Computed values

| Compound | Symmetry | System | Functional | Adsorption energy of CH3 in the RPA [eV] |
|---|---|---|---|---|
| (100) Ga2 Ni5 Zn3 surface | Cmmm | sites: 1 | the study of adsorption in the RPA (on RPBE's orbitals and r2SCAN's structures) | 0.68 |